Calculated properties

HSE06 predicts that ZrPtGe (space group P-62m) (remark: doubtful: it includes the strain energy of another functional's geometry) has an energy of formation of -1.12 eV per atom.
rVV10 predicts that Cu2Ga2S3Te (space group P3m1) has an energy of formation of -0.30 eV per atom.
AM05 gives GaYSr (space group P4/nmm) an energy of formation of -0.33 eV per atom.
MACE-MPA-0 (machine-learned potential) predicts that TaZnGaSi (space group I-4m2) has an energy of formation of -0.14 eV per atom.
r²SCAN gives WZnRa<sub>2</sub>O<sub>6</sub> (space group Fm-3m) an energy of formation of -2.61 eV per atom.
SevenNet-l3i5 (machine-learned potential) predicts that AuNa<sub>2</sub>KS<sub>2</sub> (space group Pnnm) (remark: doubtful: it relaxed to a cell whose proportions differ from the given one's by over 8%) has an energy of formation of -0.91 eV per atom.
PBEsol gives orthorhombic In2GaAlSb4 (space group Amm2, orthorhombic) an energy of formation of -0.08 eV per atom.
RPA@r²SCAN gives cubic IrRbK2H6 (space group Fm-3m) an energy of formation of -0.37 eV per atom.
HSE06+D3(BJ) gives YGaSe3 (space group R3m) (remark: doubtful: it includes the strain energy of another functional's geometry) an energy of formation of -1.39 eV per atom.
BEEF-vdW predicts that Sn<sub>3</sub>Hf<sub>2</sub>S<sub>4</sub>Se<sub>6</sub> (space group P3m1) has an energy of formation of -0.80 eV per atom.
SevenNet-0 (machine-learned potential) gives TiInF<sub>5</sub> (space group Imm2) an energy of formation of -2.90 eV per atom.
PET-MAD-S 1.6+D3(BJ) (machine-learned potential) gives Zn<sub>3</sub>HgS<sub>4</sub> (space group R3m) an energy of formation of -0.83 eV per atom.
PBEsol predicts that CuSnAs (space group P63mc) has an energy of formation of 0.06 eV per atom.
r²SCAN+D3(BJ) predicts that Cd3Hg2Se2Te3 (space group R3m) has an energy of formation of -0.44 eV per atom.
PET-OMat-S (machine-learned potential) gives W<sub>2</sub>Ti (space group Cmme) an energy of formation of 0.00 eV per atom.
r²SCAN+rVV10 predicts that TlVOBr3Cl (space group P1) has an energy of formation of -1.45 eV per atom.